Calculated properties

We ran MACE-MPA-0 (machine-learned potential) on full-Heusler MnNi2Sn ([110] axis strained uniaxially by +1%) and found that its strain energy is 0.423 meV per atom and its uniaxial tensile stress (negative in compression) is 1.008 GPa.
We ran PET-OMAD-S (machine-learned potential) on Be2Hf2AlSb (P-6m2, No. 187) (+1.6% (0001) biaxial strain) and found that its strain energy is 2.495 meV per atom and its average in-plane stress (σxx + σyy)/2 (tensile > 0) is 1.641 GPa.
We ran MACE-MPA-0 (machine-learned potential) on AlSi2O6 (C222, No. 21) (-3% biaxial (001) strain at constant perpendicular cell length) and found that its strain energy is 20.34 meV per atom and its average in-plane stress (σxx + σyy)/2 (tensile > 0) is -7.320 GPa.
We ran MACE-MPA-0 (machine-learned potential) on Zr2CN (P4/mmm, No. 123) ([001] axis strained uniaxially by -3%) and found that its strain energy is 18.33 meV per atom and its uniaxial tensile stress (negative in compression) is -16.07 GPa.
When gamma-TaNO ([100] axis strained uniaxially by -0.8%) is calculated with GGA-PBEsol, the strain energy is 0.737 meV per atom and the uniaxial tensile stress (negative in compression) is -2.043 GPa.
When ZIS (Fd-3m, No. 227) ([111] axis strained uniaxially by +1.6%) is calculated with LDA, the strain energy is 1.799 meV per atom and the uniaxial tensile stress (negative in compression) is 1.834 GPa.
We ran SevenNet-0 (machine-learned potential) on NaMnH3 (Pm-3m, No. 221) (-0.75% (111) biaxial strain) (remark: not the ground state) and found that its strain energy is 0.299 meV per atom and its average in-plane stress (σxx + σyy)/2 (tensile > 0) is -0.707 GPa.
When wurtzite copper iodide (P63mc, No. 186) ([0001] axis strained uniaxially by -0.8%) is calculated with WC, the strain energy is 0.363 meV per atom and the uniaxial tensile stress (negative in compression) is -0.520 GPa.
We ran PET-OMat-S (machine-learned potential) on FeCo4Ni3 (P3m1, No. 156) (+3.6% [11-20]/[1-100] shear strain) and found that its strain energy is 3.618 meV per atom and its σ_shear is 2.880 GPa.
We ran PBEsol+D3(BJ)-ATM on tiemannite (mercuric selenide) (+2.4% (111) biaxial strain) and found that its strain energy is 8.502 meV per atom and its average in-plane stress (σxx + σyy)/2 (tensile > 0) is 2.046 GPa.
When zinc-blende AlAs (F-43m) (-1.6% biaxial strain in the (110) plane) is calculated with GFN1-xTB (tight binding), the strain energy is 4.152 meV per atom and the average in-plane stress (σxx + σyy)/2 (tensile > 0) is -1.899 GPa.
When PdAu (R-3m, No. 166) (+1% biaxial (0001) strain at constant perpendicular cell length) is calculated with PET-OMAD-S (machine-learned potential), the strain energy is 3.713 meV per atom and the average in-plane stress (σxx + σyy)/2 (tensile > 0) is 3.680 GPa.
We ran PET-MAD-S 1.6 (machine-learned potential) on CoPd3GeSi3 (Pm, No. 6) (-1% (001) biaxial strain) and found that its strain energy is 2.080 meV per atom and its average in-plane stress (σxx + σyy)/2 (tensile > 0) is -2.355 GPa.
When InGaN2 (Cm, No. 8) ([001] axis strained uniaxially by -1.5%) is calculated with GFN1-xTB (tight binding), the strain energy is 1.224 meV per atom and the uniaxial tensile stress (negative in compression) is -1.569 GPa.
We ran r2SCAN+D3(BJ) on an isolated sheet of Ga4SeS3 (-1.6% in-plane uniaxial strain perpendicular to the shortest lattice vector) and found that its strain energy is 2.125 meV per atom and its uniaxial membrane stress (negative in compression) is -1.347 N/m.
When NaLi7O4 (Cm, No. 8) (+1% (010) biaxial strain) is calculated with GGA-PBEsol, the strain energy is 0.624 meV per atom and the average in-plane stress (σxx + σyy)/2 (tensile > 0) is 1.309 GPa.
We ran r²SCAN on In7GaAs8 (Pm, No. 6) (-2.25% (001) biaxial strain) and found that its strain energy is 11.64 meV per atom and its average in-plane stress (σxx + σyy)/2 (tensile > 0) is -3.067 GPa.
When 1T-SnSSe (-0.8% (0001) biaxial strain) is calculated with PBE+D3(BJ), the strain energy is 1.299 meV per atom and the average in-plane stress (σxx + σyy)/2 (tensile > 0) is -1.069 GPa.
When BeIBr (Ima2, No. 46) (-1.2% (001) biaxial strain) is calculated with r2SCAN+D3(BJ), the strain energy is 0.722 meV per atom and the average in-plane stress (σxx + σyy)/2 (tensile > 0) is -0.316 GPa.
We ran GGA-PBE on Ge9Si (I-4m2, No. 119) (+0.75% [100]/[001] shear strain) and found that its strain energy is 0.214 meV per atom and its σ_shear is 0.402 GPa.
When In3Ga5Te3Se5 (P3m1, No. 156) (+1.6% biaxial (11-20) strain at constant perpendicular cell length) is calculated with PBE+D3(BJ), the strain energy is 2.398 meV per atom and the average in-plane stress (σxx + σyy)/2 (tensile > 0) is 0.910 GPa.
When TaMo (R-3m, No. 166) (+4.5% biaxial (0001) strain at constant perpendicular cell length) is calculated with PET-OMAD-S (machine-learned potential), the strain energy is 86.98 meV per atom and the average in-plane stress (σxx + σyy)/2 (tensile > 0) is 17.42 GPa.
When CuSn3O4 (P4mm, No. 99) (+4.5% (100) biaxial strain) is calculated with LDA (remark: doubtful), the strain energy is 13.94 meV per atom.
We ran GGA-PBEsol on Ge3Si (P63mc, No. 186) (-2.4% biaxial (0001) strain at constant perpendicular cell length) and found that its strain energy is 16.84 meV per atom and its average in-plane stress (σxx + σyy)/2 (tensile > 0) is -5.318 GPa.
When Ce2ZrO6 (P-3m1, No. 164) (+1.6% biaxial (0001) strain at constant perpendicular cell length) is calculated with GGA-PBE, the strain energy is 7.392 meV per atom and the average in-plane stress (σxx + σyy)/2 (tensile > 0) is 6.098 GPa.
We ran GFN1-xTB (tight binding) on Co3NiSi8 (Pm-3m) (+2% uniaxial strain along [110]) and found that its strain energy is 1.702 meV per atom and its uniaxial tensile stress (negative in compression) is 2.119 GPa.
When Si3Ge3N8 (Pm, No. 6) (-0.5% (001) biaxial strain) is calculated with CHGNet 0.3.0 (machine-learned potential), the strain energy is 0.445 meV per atom and the average in-plane stress (σxx + σyy)/2 (tensile > 0) is -1.222 GPa.
We ran GGA-PBE on Ga2O3 (R-3) (+2.4% uniaxial strain along [0001], other dimensions held) (remark: doubtful: it includes the strain energy of another functional's geometry) and found that its strain energy is -5.686 meV per atom.
We ran rigid-ion Morse (force field) on Ba2TiSnO6 (Pmm2) (+2.4% biaxial strain in the (100) plane, other dimensions held) (remark: doubtful) and found that its strain energy is 16.14 meV per atom and its average in-plane stress (σxx + σyy)/2 (tensile > 0) is 7.498 GPa.
We ran Stillinger-Weber (force field) on Cd2ZnS2Se (I-4m2, No. 119) (+1% (001) biaxial strain) and found that its strain energy is 1.660 meV per atom and its average in-plane stress (σxx + σyy)/2 (tensile > 0) is 1.100 GPa.
When BST50 (I4mm, No. 107) ([100] axis strained uniaxially by +1.5%) is calculated with PET-OMAD-S (machine-learned potential), the strain energy is 2.192 meV per atom and the uniaxial tensile stress (negative in compression) is 3.826 GPa.
We ran GGA-PBE on KNbSe2 (P63/mmc) (-2% biaxial strain in the (0001) plane) and found that its strain energy is 8.248 meV per atom and its average in-plane stress (σxx + σyy)/2 (tensile > 0) is -2.800 GPa.